Calculated properties

Compound	Symmetry	Theory	Remark	Volume [Å³/atom]
BaMnIrAs2	I-4m2, No. 119	r2SCAN	not the ground state	22